[DFT (r2SCAN)] delta′-SrSiO3 [P21/c], (001) surface, ending in O over SrO: change in distance of the outermost O atoms from the slab midplane on relaxation = -0.04 Å
[DFT (r2SCAN)] tetragonal Mo3La2O12 [P-421m, #113], (001)-oriented surface, O-terminated, with Mo beneath: change in distance of the outermost O atoms from the slab midplane on relaxation = -0.03 Å
[DFT (r2SCAN)] orthorhombic GaLiNa2As2 [Cmce, #64], (130)-oriented surface, Na-terminated, with As, Na, LiGa, As, Na and As beneath: change in distance of the outermost Na atoms from the slab midplane on relaxation = -0.14 Å
[DFT (r2SCAN)] trigonal In3Y9N2 [P-3m1, #164], (10-10)-oriented surface, terminated by a half layer of YIn, with 2 Y beneath: change in distance of the outermost Y atoms from the slab midplane on relaxation = -0.19 Å, change in distance of the outermost In atoms from the slab midplane on relaxation = -0.29 Å
[r²SCAN+U] tetragonal V2Ba3O7 [I4/mmm, #139], (112)-oriented surface, BaO-terminated, with 2 O beneath: change in distance of the outermost Ba atoms from the slab midplane on relaxation = -0.06 Å, change in distance of the outermost O atoms from the slab midplane on relaxation = 0.57 Å
[DFT (r2SCAN)] rhombohedral Al6Ge5 [R-3c, #167], (01-12)-oriented surface, Al-terminated, with Ge beneath: change in distance of the outermost Al atoms from the slab midplane on relaxation = -0.87 Å
[DFT (r2SCAN)] corundum-type V2O3 [R-3c, #167], (10-11)-oriented surface, O-terminated, with V, O and V beneath: change in distance of the outermost O atoms from the slab midplane on relaxation = 0.02 Å
[DFT (r2SCAN)] SrIr2Ge2 [I4/mmm], (101) surface, ending in half a plane of Sr over Ir: change in distance of the outermost Sr atoms from the slab midplane on relaxation = -0.09 Å